Simulation summary

Crystal  Space group  Case  Method  Result
K1 La1 Se6 Zr2  P4/mmm  at 1.5 GPa  PBEsol  average volume per atom 26.9 Å³/atom
Cd1 Se1 Te2 Zn2  Cm  +1.2% isotropic strain within the (010) plane  PBE0@PBE  computed E$_g$ 2.03 eV
Cs2TlBiF6  Fm-3m  -  PBEsol  hole conductivity effective mass (directional harmonic mean) 0.369 m0
Al4 Ho1 Mn1  Cmcm  -  PBE  unit-cell parameter a 4.098 angstrom; unit-cell parameter b 15.86 angstrom; c 6.578 angstrom